Formula & Symmetry & Method & NN Rb–F separation [Å] & NN Cs–F separation [Å] \\
\hline
Cs2Rb3F6 & C2/m & r2SCAN meta-GGA & 2.74 & 2.91 \\